DFT results

amorphous WO₃ surface (4.1 OH nm⁻²) representing the native oxide on W compared with the amorphous SiO₂ surface (4.1 OH nm⁻²), initial uptake of MoOF4 with no inhibitor, p_precursor = 10 Pa | transition-state theory on HSE06-D3(BJ)//r2SCAN+rVV10 (no better than guessing on published processes) (remark: r2SCAN+rVV10 missed its lab check on sticking probabilities; first steps on ideal surfaces, not a film's selectivity; one patch of a glass that a learned potential made; the slab has a lower form; this approach missed its lab check on selectivity; uptake on oxidised W may be too high) | lg of the uptake rate on surface-oxidised W relative to that on SiO₂, at 250 °C: -0.1 | lg of the uptake rate on surface-oxidised W relative to that on SiO₂, at 400 °C: 0.2 | lg of the uptake rate on surface-oxidised W relative to that on SiO₂, at 550 °C: 0.4